N12 predicts that K₂PbMnV₂O₈ [No. 164] (remark: doubtful) has an electron effective mass m* of 2.36 mₑ.

r2SCAN+rVV10 gives Ge4SSe3 [Pm] (+2% uniaxial strain along [010]) an electron effective mass m* of 0.26 mₑ.

DFT (PBEsol) gives KBaGeO₃F [No. 187] an electron effective mass m* of 0.54 mₑ.

DFT-LDA predicts that C₂N₄O₄Se₃ [No. 15] (lattice parameters set to C₂N₄O₄S₃ values) has an electron effective mass m* of 1.94 mₑ.

WC predicts that CsBrF₂ [No. 194] has an electron effective mass m* of 1.23 mₑ.

r2SCAN meta-GGA predicts that C14H14Cl2N2OZn [P-1] (at 2 GPa) (remark: doubtful) has an electron effective mass m* of 7.12 mₑ.

rev-vdW-DF2 gives WMo₃S₂Te₆ [No. 44] (biaxially strained by +1.5% in the (010) plane) an electron effective mass m* of 0.63 mₑ.

r2SCAN meta-GGA gives Ba2Zn2PSbO [Cm] (on the lattice of Ba2Zn2PAsO) an electron effective mass m* of 0.26 mₑ.

HSE06 hybrid DFT gives Pb₄GeS₂Se₃ [No. 166] (remark: doubtful) an electron effective mass m* of 0.15 mₑ.

WC predicts that YBiO₂Te [No. 11] has an electron effective mass m* of 0.83 mₑ.

r2SCAN meta-GGA gives Sr₄Zr₃SnO₁₂ [No. 123] (2 GPa) an electron effective mass m* of 0.57 mₑ.

r2SCAN meta-GGA gives CaBi₂S₄ [No. 97] an electron effective mass m* of 0.36 mₑ.

r2SCAN meta-GGA predicts that MgHg₂S₃ [No. 8] (atomic ordering with Cm symmetry) has an electron effective mass m* of 0.11 mₑ.

r2SCAN+D3(BJ) gives C₁₈H₁₂IN₃O₃ [No. 2] an electron effective mass m* of 6.09 mₑ.

DFT (PBEsol) gives HgCoC₄N₄Se₄ [No. 82] (biaxially strained by -1.6% in the (001) plane) (remark: doubtful: it relaxed to a cell whose proportions differ from the given one's by over 8%) an electron effective mass m* of 2.37 mₑ.

HSE06+D3(BJ) predicts that C₇H₆N₄O [No. 2] (remark: doubtful) has an electron effective mass m* of 4.34 mₑ.

AM05 predicts that Hg₃Zn₅S₇Se [No. 156] has an electron effective mass m* of 0.10 mₑ.

DFT (PBEsol) predicts that Li₄IrO₄ [No. 87] (remark: not the ground state; doubtful) has an electron effective mass m* of 3.54 mₑ.

LAK gives Sr3MgFe2O9 [P-3m1] (-3% biaxial strain in the (0001) plane) an electron effective mass m* of 0.63 mₑ.

HSE06 hybrid DFT predicts that KBaAs [No. 216] has an electron effective mass m* of 0.24 mₑ.

r2SCAN+D3(BJ) predicts that C₁₈H₈N₄O₂ [No. 12] (4 GPa) (remark: doubtful) has an electron effective mass m* of 1.57 mₑ.

TM gives BeCdSnO₄ [No. 82] an electron effective mass m* of 0.25 mₑ.

rSCAN predicts that Ca₂AuO₂Cl [No. 166] ((0001) biaxial strain, ε_∥ = +2%, ε_⊥ = 0) has an electron effective mass m* of 0.61 mₑ.

r2SCAN meta-GGA gives Ge₃Si [No. 12] (under uniaxial strain of +1.5% in the [100] direction, other dimensions fixed) (remark: doubtful) an electron effective mass m* of 0.13 mₑ.

PBEsol+U gives NiO [No. 166] (uniaxial strain ε = +1.5% along [11̄00]) (remark: doubtful) an electron effective mass m* of 1.12 mₑ.

mBEEF gives InPF6 [R-3] an electron effective mass m* of 0.77 mₑ.

r2SCAN meta-GGA predicts that AgInOS [No. 14] (lattice parameters set to AgGaOS values) has an electron effective mass m* of 0.51 mₑ.

r2SCAN meta-GGA gives BaCa3Te4 [Cmmm] (remark: doubtful) an electron effective mass m* of 0.38 mₑ.

DFT (PBEsol) gives GaAl2N3 [Amm2] an electron effective mass m* of 0.26 mₑ.

OFR2 predicts that InSbSSe₂ [No. 156] (under uniaxial strain of +1% in the [112̄0] direction, other dimensions fixed) has an electron effective mass m* of 0.18 mₑ.

r2SCAN meta-GGA predicts that Mg2Hg2BeZn3S8 [Pm] has an electron effective mass m* of 0.21 mₑ.

r2SCAN+D3(BJ)-ATM predicts that C₃H₆Cl₆Si₃ [No. 2] (remark: doubtful) has an electron effective mass m* of 2.83 mₑ.